Computed values

the Na$_{2}$UO$_{4}$(010) surface in Pbam was studied in r²SCAN, where its surface energy γ equals 0.46 J/m2. the Ba$_{3}$LaS$_{4}$(011) surface in P2/c was studied in r2SCAN+rVV10, where its surface energy γ equals 0.74 J/m2.